Computed values

clean GaN(10-10) surface, O atom (bonded to C; O-C 1.17 Å; one of 3 alike) of intact adsorbed W(CO)6, coverage 1.01 per nm²
functional: r2SCAN+rVV10
remark: at best metastable, as a reacted form is lower
height above the adsorbate-free surface's top heavy atom: 2.0 Å

bare monoclinic-phase ZrO₂ (-111) substrate, Zr atom (bonded to 3 N, H and 5 C, and to O of the surface) of intact adsorbed ZrCp(NMe2)3, coverage 0.75 per nm²
functional: r2SCAN+rVV10
height above the adsorbate-free surface's top heavy atom: 1.9 Å